Calculated properties

Within GGA-PBEsol, Au-site P impurity at the 60° dislocation (b = 1/2⟨110⟩) in gold (Fm-3m) (b = 1/2⟨110⟩, line direction ⟨110⟩, slip plane (111), defect spacing of 8.7 Å along the line) is found to have a distance between P and its closest neighboring atom in the bulk of 2.56 Å and a Löwdin charge of P in the bulk of -0.57 e.